DFT results

* GeSnS2Se2, sheet: r2SCAN ionization potential 6.24 eV
* Ga2In2SSe3, freestanding sheet, +4.8% biaxial strain in its plane: PBE (remark: doubtful) ionization potential 5.85 eV
* Bi2Se2Te, freestanding sheet: r2SCAN (remark: doubtful) ionization potential 6.22 eV
* PPbS3, freestanding sheet: PBE ionization potential 6.11 eV